First-principles data

DFT (r2SCAN) gives H bound to the Ta vacancy in TaSi2 (space group P6222, #180) (2 Si and 1 Ta around the hydrogen atom) a lowest of the three local vibrational mode energies of H (host atoms fixed) of 90 meV, a H vibrational energy ħω (middle of three modes, frozen host lattice) of 102 meV and an energy of the highest of the three local vibrational modes of H in a frozen host lattice of 175 meV.